Computed values

When adsorbed N2H4 on Mo(321) (cyclopentadienyl precoverage 2.4 nm⁻²) (1.67 nm² cell) is calculated with optB88-vdW//rev-vdW-DF2 (remark: the same calculation in rev-vdW-DF2 missed its lab check on clean surfaces; the layer has a lower arrangement that the search missed; the clean surface's cell may differ in width), the change in adsorption energy from the clean surface (positive if weaker) is 0.29 eV.
We ran rev-vdW-DF2 on boron adatom on boron-precovered ruthenium (0001) (23.9 × 10¹⁴ preadsorbed atoms/cm²) (1.59 nm² cell) (remark: this method missed its lab check on clean surfaces; the search may have missed a lower arrangement of the layer; the clean surface's cell may differ in width) and found that its change in adsorption energy from the clean surface (positive if weaker) is -0.23 eV.